Calculated properties

Q: What does r²SCAN with HSE06 band edges give for an interstitial molybdenum atom (Mo_i) in rutile titanium dioxide [P42/mnm] (remark: a lower state may be missing; the guest may have taken a host atom's site; an unsure finite-size correction; such peaks were too low in GaN)?
A: The peak emission energy E_em for hole capture at charge +5 (if radiative) is 1.57 eV.

Task: estimate the r²SCAN with HSE06 band edges + a polaron self-interaction correction result for substitutional hydrogen on the oxygen site (H_O) in HZO [P-1] (an ordered alloy, on the 2i site with 1 Hf + 2 Zr + 1 O neighbours at a mean 2.20 Å) (remark: the carriers may be the host's own; a charge may not be stable; such peaks were too low in GaN; this method missed its lab check on levels).
Answer: peak emission energy E_em for hole capture at charge 0 (if radiative) 4.05 eV